r2SCAN ΔSCF on r2SCAN+rVV10 geometries predicts that a C atom (in C12H14O3Y; bonded to H, 2 C and Y; one of 6 alike) of the adsorbed product of the step O-Y(MeCp)2* + O3 → O-Y(MeCp)(MeCpO3)* (earlier: Y(MeCp)3 binds at O-H and loses MeCp as MeCpH) on α-cristobalite SiO$_2$(101) with 4.9 Q³ silanols/nm² (θ = 0.61 nm⁻²) (remark: its lab check passed, but had no case like this; the product may have lower forms) has a core-level C 1s binding energy (from the vacuum level of the adsorbate-free surface, calibrated to one measured line) of 289.13 eV. PBEsol ΔSCF on r2SCAN+rVV10 geometries gives a C atom (bonded to H, C and 2 Co) of intact adsorbed dicobalt hexacarbonyl tert-butylacetylene on clean ($\bar{1}$11) face of HfO$_2$ in the monoclinic phase (θ = 0.76 nm⁻²) (remark: its lab check passed, but had no case like this; at best metastable, as a reacted form is lower) a core-level C 1s binding energy (from the vacuum level of the adsorbate-free surface, calibrated to one measured line) of 289.03 eV. RPBE ΔSCF on r2SCAN+rVV10 geometries gives a C atom (bonded to 3 C and Ru) of intact adsorbed Ru(EtCp)2 on adsorbate-free cubic-phase TaN(100) with structural distortion (θ = 0.65 nm⁻²) (remark: its lab check passed, but had no case like this; the thin slab distorts; the surface is metastable, as it has a lower form; a lower magnetic state wasn't used; partly dissociated, with a bond stretched by over 18%; the slab is probably too thin, so it may be 0.4 eV off; a bond of the surface opens) a core-level C 1s binding energy (from the Fermi level, calibrated to one measured line) of 284.77 eV. PBEsol ΔSCF on r2SCAN+rVV10 geometries predicts that a C atom (in C4H12NSi; bonded to 2 H, N and C; one of 2 alike) of the adsorbed product of the step Si-H* + SiH2(NEt2)2 → Si-SiH2(NEt2)* + HNEt2 on Si$_{0.5}$Ge$_{0.5}$(100)-(2×1):H with one H per dimer atom (θ = 0.82 nm⁻²) (remark: its lab check passed, but had no case like this; one random arrangement of the alloy; the product may have lower forms) has a core-level C 1s binding energy (from the vacuum level of the adsorbate-free surface, calibrated to one measured line) of 290.49 eV.